Computed values

Compound & Symmetry & Case & Method & Remark & Result \\
\hline
NbVLi$_{2}$O$_{6}$ & #146 & - & GGA-PBE & - & hole eff. mass (directional harmonic avg.) 2.354 m0 \\
CoB & #62 & P = 5 GPa & r²SCAN & doubtful & N(E) within ~0.2 eV of E$_{F}$ 0.170 states/eV per atom \\
ZrGe$_{3}$O$_{8}$ & #21 & - & GGA-PBE & doubtful & hole eff. mass (directional harmonic avg.) 2.872 m0 \\
Ga3AlN4 & Pm & +2.4% uniaxial strain along [010] & PET-OMAD-S+D3(BJ) (machine-learned potential) & - & average volume per atom 11.1 A^3/atom \\